Task: estimate the DFT-r2SCAN result for the complex formed by Nb incorporated on the Hf sublattice and Ca incorporated on the Hf sublattice (Nb(Hf)–Ca(Hf)) in baddeleyite-type HfO2 (charge-state-specific ground-state geometry) (remark: the supercell may bias an open shell's anisotropy; not checked against measurements).
Answer: lowest principal value of the defect elastic dipole, q = -2, Fermi energy at the valence-band maximum (expansion positive) 4.8 eV, P_2 (principal elastic dipole components ordered P_1 ≤ P_2 ≤ P_3, positive = expansive), q = -2, E_F = E_VBM 7.3 eV and P_1 in the -2 charge state for E_F = E_v (elastic dipole principal values ordered P_1 ≥ P_2 ≥ P_3, positive for dilatation of the crystal) 15.8 eV

Task: estimate the DD-r2SCAN result for Si on C's site next to interstitial C in 4H-SiC in P63mc (in its lowest form at each charge) (remark: not checked against measurements).
Answer: algebraically smallest eigenvalue of P_ij, the elastic dipole tensor, in the 0 charge state (positive if the crystal expands) 14.4 eV, intermediate principal elastic dipole component, charge 0 (sign convention: positive = expansive) 31.8 eV and P_1 in the 0 charge state (elastic dipole principal values ordered P_1 ≥ P_2 ≥ P_3, positive for dilatation of the crystal) 57.6 eV

Q: What does DFT-HSE06 give for the complex formed by Zr incorporated on the Y sublattice and Ca incorporated on the Y sublattice (Zr(Y)–Ca(Y)) in cubic Y2O3 (charge-state-specific ground-state geometry) (remark: the supercell may bias an open shell's anisotropy; not checked against measurements)?
A: The lowest principal value of the defect elastic dipole, q = +1, Fermi energy at the valence-band maximum (expansion positive) is -5.8 eV, the P_2 (principal elastic dipole components ordered P_1 ≤ P_2 ≤ P_3, positive = expansive), q = +1, E_F = E_VBM is -3.0 eV and the P_1 in the +1 charge state for E_F = E_v (elastic dipole principal values ordered P_1 ≥ P_2 ≥ P_3, positive for dilatation of the crystal) is -1.8 eV.

Task: estimate the DFT-HSE06 result for the complex formed by Si incorporated on the Al sublattice and Ga incorporated on the Al sublattice (Si(Al)–Ga(Al)) in alpha-Al2O3 in R-3c (charge-state-specific ground-state geometry) (remark: not checked against measurements).
Answer: lowest principal value of the defect elastic dipole, q = -1, Fermi energy at the valence-band maximum (expansion positive) 8.1 eV, P_2 (principal elastic dipole components ordered P_1 ≤ P_2 ≤ P_3, positive = expansive), q = -1, E_F = E_VBM 24.1 eV and P_1 in the -1 charge state for E_F = E_v (elastic dipole principal values ordered P_1 ≥ P_2 ≥ P_3, positive for dilatation of the crystal) 24.1 eV